Computed values

LiTaO3 [Pnna]
functional: DFT-r2SCAN
formation energy from the elements: -2.91 eV atom⁻¹
expt.: LiTaO3 (hexagonal, R3c): formation enthalpy -1419.2 kJ/mol (298 K)

Ni₃CoSi₈ [#139]
functional: DFT-r2SCAN
formation energy from the elements: -0.41 eV atom⁻¹

NbTiTe₃ [#8], spin polarisation off
functional: r2SCAN+D4
formation energy from the elements: -0.64 eV atom⁻¹

AlSi2P [R3m]
functional: r2SCAN+rVV10
formation energy from the elements: -0.32 eV atom⁻¹

W₄Cd₄Cu₂K₅Te₈Cl₁₅ [#146]
functional: r2SCAN+rVV10
formation energy from the elements: -1.13 eV atom⁻¹

LaB₃O₆ [#15]
functional: DFT-r2SCAN
formation energy from the elements: -2.98 eV atom⁻¹

MgKBr₃ [#148]
functional: DFT-r2SCAN
formation energy from the elements: -1.80 eV atom⁻¹

Zr6Al3BC7 [R3m]
functional: DFT-r2SCAN
formation energy from the elements: -0.68 eV atom⁻¹